First-principles data

Formula; Symmetry; Functional; Remark; ΔHf [eV per atom]
TiSiGe; Fdd2; AM05; doubtful: it includes the strain energy of another functional's geometry; -0.60
Hf5Fe4Zn; P4/mmm; r2SCAN; -; -0.14
Ru2PO5; I41/amd, #141; r2SCAN; -; -1.47
Au2Cu2Al3InTe8; C2; LDA; doubtful: it includes the strain energy of another functional's geometry; -0.16
Cu2HgSiS4; I-42m, #121; r2SCAN; -; -0.51
RhNiCu2; C2/m, #12; r2SCAN; -; 0.06
VNiGa2; P4/mmm, #123; r2SCAN; -; -0.32
MnSn2O2Cl2; C2/m, #12; vdW-DF-cx; "not the ground state; doubtful: it includes the strain energy of another functional's geometry"; -1.35
Ca4AgPd3Zn2; C2, #5; PBEsol; -; -0.57
PdNiP; P4/nmm, #129; r2SCAN; -; -0.49
Li4Ba2As3P; Amm2, #38; r2SCAN; -; -1.00
YCuSTe; R-3m, #166; PBEsol; -; -1.14